Simulation summary

## AlPS2 (space group P2/c, #13)
GGA-PBEsol results
average P-site bond length (2 nearest neighbors): 2.374 angstrom